Calculated properties

Ca2 Fe1 N2 (C2/m, #12), nitrogen-site sulfur (S_N) (next to 2 Fe), sublattice concentration 1/12; DFT-r2SCAN (remark: not the ground state; doubtful: the cells may be in different spin or electronic states, so their differences needn't come from the stated change); a-axis lattice constant: 10.95 angstrom; cell parameter along the b axis: 4.988 angstrom; c lattice constant: 7.004 angstrom; mean dopant–neighbour distance over the 2 closest atoms: 2.249 angstrom; relative change in volume per atom: 6.803 %
Pd3 Ti2 (C2/m, #12), palladium-site aluminum (Al_Pd) (next to 7 Pd and 5 Ti), sublattice concentration 1/18; DFT-PBEsol; a-axis lattice constant: 4.712 angstrom; cell parameter along the b axis: 14.07 angstrom; c lattice constant: 4.551 angstrom; mean dopant–neighbour distance over the 12 closest atoms: 2.760 angstrom; relative change in volume per atom: 0.124 %
SrH2S2 (P-3m1); r2SCAN+D3(BJ); a-axis lattice constant: 4.621 angstrom; c lattice constant: 5.842 angstrom
As4 Ge1 S3 Y8 (R-3m, #166), arsenic-site aluminum (Al_As) (site 2 of 2), sublattice concentration 1/8; DFT-r2SCAN; a-axis lattice constant: 8.135 angstrom; c lattice constant: 19.88 angstrom; mean dopant–neighbour distance over the 6 closest atoms: 2.911 angstrom; relative change in volume per atom: 0.711 %
Au1 K1 P1 Rb1 (Ama2, #40), phosphorus-site sulfur (S_P), sublattice concentration 1/8; DFT-r2SCAN; a-axis lattice constant: 6.218 angstrom; cell parameter along the b axis: 7.574 angstrom; c lattice constant: 9.999 angstrom; mean dopant–neighbour distance over the 2 closest atoms: 2.547 angstrom; relative change in volume per atom: -0.994 %
As1 Bi1 Ni1 O5 (P-1, #2); DFT-r2SCAN; a-axis lattice constant: 5.235 angstrom; cell parameter along the b axis: 6.716 angstrom; c lattice constant: 6.837 angstrom
O5 Ta1 V1 (P4/n, #85), tantalum-site tungsten (W_Ta), sublattice concentration 1/4; DFT-PBEsol; a-axis lattice constant: 6.769 angstrom; c lattice constant: 3.986 angstrom; mean dopant–neighbour distance over the 6 closest atoms: 1.930 angstrom; relative change in volume per atom: -0.622 %
Hf1 O8 Ti2 W1 (P-4m2, #115), oxygen-site nitrogen (N_O) (next to 1 Ti and 2 W), doped with 3.12% nitrogen; DFT-r2SCAN; a-axis lattice constant: 3.897 angstrom; c lattice constant: 9.614 angstrom; mean dopant–neighbour distance over the 3 closest atoms: 1.937 angstrom; relative change in volume per atom: 2.476 %